Simulation summary

Hg$_{7}$S$_{2}$Te$_{5}$ (space group R3m) by DFT (LDA) (remark: doubtful: it includes the strain energy of another functional's geometry) => energy of formation -0.1 eV/atom
Cr$_{5}$Ir (space group P4/mmm) by DFT (r2SCAN) (remark: doubtful) => density of states within about 0.2 eV of the Fermi level 0.770 states/eV per atom, spin polarisation near the Fermi level 88.55 %, largest spin moment on one atom 2.775 μB
Mg12Ag2AlGa (space group Cmmm), +0.5% biaxial strain in the (001) plane by DFT (PBEsol) => calculated band gap 0.0 eV
YPd$_{5}$Se (space group P4/mmm) by AM05 => reflectance at 589 nm 52.06 %, refractive index at 589 nm 3.145, extinction coefficient at 589 nm 3.010, refractive index at 193 nm 1.548, extinction coefficient at 193 nm 1.836
MoRh$_{8}$ (space group I4/mmm), biaxial ε$_{∥}$ = -3%, (001) plane by DFT (r2SCAN) => density of states within about 0.2 eV of the Fermi level 0.961 states/eV per atom, energy relative to the unstrained cell 39.28 meV/atom, mean in-plane stress, positive in tension -15.51 GPa
γ-Si3N4 (space group Fd-3m), +3% biaxial strain in the (111) plane by TM => onset of strong absorption (10 per μm) 5.415 eV, reflectance at 589 nm 16.70 %, refractive index at 589 nm 2.382, extinction coefficient at 589 nm 0.000, refractive index at 193 nm 3.147, extinction coefficient at 193 nm 0.515; vs experiment: unstrained Si3N4 (phase not stated): refractive index 2.04 (at 500 nm, 298 K)
Cd1 Cu2 S3 Se1 Sn1 (space group #1), in the unit cell of Cu2CdGeSeS3 by DFT (LDA) (remark: doubtful: the gap is so narrow that the bands may be crossed or inverted) => calculated smallest direct gap 0.151 eV
Pb$_{3}$CdTe$_{4}$ (space group R$\bar{3}$m), biaxial ε$_{∥}$ = +1.2%, (0001) plane by hybrid DFT (HSE06) => lattice constant a 4.586 Å, lattice constant c 43.75 Å, density 7.779 g/cm³, mean distance to the nearest neighbour 3.191 Å, shortest distance from Pb to its first shell of neighbours 3.246 Å, longest distance from Pb to its first shell of neighbours 3.269 Å
Ga$_{2}$InB$_{3}$N$_{6}$ (space group P$\bar{6}$2m) by HSE06+D3 => density 3.595 g/cm³, mean distance to the nearest neighbour 1.718 Å, lattice constant a 5.200 Å, lattice constant c 7.311 Å, mean distance from the In site to its 3 nearest neighbours 1.862 Å
BeMg$_{3}$S$_{2}$Te$_{2}$ (space group R3m) by DFT (PBEsol) => bulk modulus 50 GPa
Co2AuCuN (space group P4/mmm) by DFT (PBEsol) (remark: not the ground state) => net moment 0.0 μB/atom
bridgmanite (magnesium metasilicate) by mBJ => calculated band gap 7.4 eV; vs experiment: MgSiO3 (enstatite, Pbca): band gap 8.8 eV (300 K, normal-incidence specular reflectance)
CH4N2Se (space group P21212), at 2 GPa by r²SCAN+D3(BJ) => volume 10 Å³/atom
In$_{2}$HfSiO$_{7}$ (space group Cm) by DFT (r2SCAN) => volume 14 Å³/atom
NiAs-type BaO (space group P63/mmc) by DFT (PBEsol) => mean electron mass 0.52 m_e; vs experiment: BaO (phase not stated): electron mass 0.86 m_e (500 to 700 K, polaron, Hall mobility)
SrAuCdGe2 (space group I-4m2) by MACE-MPA-0 (machine-learned potential) (remark: without LO-TO splitting) => top optical phonon 215 cm-1
Bi$_{2}$Si$_{2}$O$_{7}$ (space group C2/m), biaxial ε$_{∥}$ = +1%, (001) plane by hybrid DFT (HSE06) => mean electron mass 0.76 m_e
TaSn2PtTe8 (space group P3m1) by rev-vdW-DF2 => volume 29 Å³/atom
V$_{2}$C (divanadium carbide) (space group P$\bar{3}$m1) by hybrid DFT (HSE06) => density of states within about 0.2 eV of the Fermi level 0.319 states/eV per atom
Ta$_{2}$WB$_{6}$ (space group R$\bar{3}$m), uniaxially strained by -1% along [11$\bar{2}$0] by DFT (r2SCAN) => lattice constant a 5.291 Å, lattice constant c 10.09 Å, density 12.51 g/cm³, mean distance to the nearest neighbour 1.948 Å, shortest distance from W to its first shell of neighbours 2.420 Å, longest distance from W to its first shell of neighbours 2.432 Å
BaCuO$_{2}$ (barium cuprate) (space group Cmmm) by DFT (r2SCAN) => lattice constant a 5.669 Å, lattice constant b 11.57 Å, lattice constant c 3.723 Å, density 6.334 g/cm³, mean distance to the nearest neighbour 2.148 Å, shortest distance from Ba to its first shell of neighbours 2.682 Å
SrPbMgH$_{6}$ (space group P3m1), under +3.6% shear between [0001] and [1$\bar{1}$00] by DFT (PBEsol) => median energy of the optical transitions 4.014 eV, energy relative to the unstrained cell 1.548 meV/atom, shear stress 1.189 GPa
NbTaCo$_{10}$ (space group P312), under 1.5 GPa pressure by DFT (r2SCAN) => volume 12 Å³/atom
BiF$_{3}$ (bismuth fluoride) (space group P6$_{3}$/mmc) by AM05 => onset of strong absorption (10 per μm) 5.239 eV, reflectance at 589 nm 12.22 %, refractive index at 589 nm 2.075, extinction coefficient at 589 nm 0.000, refractive index at 193 nm 2.517, extinction coefficient at 193 nm 1.469; vs experiment: BiF3 (cubic, Fm-3m): refractive index 1.74 (at 589 nm)
Mg$_{6}$Pd$_{2}$AlGa (space group Pmm2), uniaxially strained by -0.5% along [010] by LAK => density of states within about 0.2 eV of the Fermi level 0.336 states/eV per atom
MoCo$_{5}$ (space group Cmmm) by mBEEF => density of states within about 0.2 eV of the Fermi level 0.764 states/eV per atom, spin polarisation near the Fermi level 1.97 %, largest spin moment on one atom 1.659 μB
FeRh$_{2}$S$_{4}$ (space group P$\bar{1}$), uniaxially strained by +2% along [001] by HISS => net moment 0.0 μB/atom
Mg$_{2}$Be$_{2}$ZnTe$_{5}$ (space group R3m), under 1 GPa pressure by DFT (r2SCAN) => density of states within about 0.2 eV of the Fermi level 0.208 states/eV per atom
Sc2CuGe3 (space group P-6m2) by DFT (PBEsol) => energy of formation -0.5 eV/atom
Pd$_{5}$CdSb (space group P4/mmm) by revTPSS (remark: doubtful: it includes the strain energy of another functional's geometry) => energy of formation -0.4 eV/atom
Rh$_{6}$CoNiAl$_{8}$ (space group I4/mmm), biaxial ε$_{∥}$ = +1.5%, (001) plane by hybrid DFT (HSE06) => density of states within about 0.4 eV of the Fermi level 0.236 states/eV per atom, energy relative to the unstrained cell 7.359 meV/atom, mean in-plane stress, positive in tension 5.977 GPa
V2GeO6 (space group C2/m), no spin by DFT (r2SCAN) (remark: doubtful: the average over energy may be far from the value at the Fermi level itself, and can even change the other way) => density of states within about 0.4 eV of the Fermi level 0.652 states/eV per atom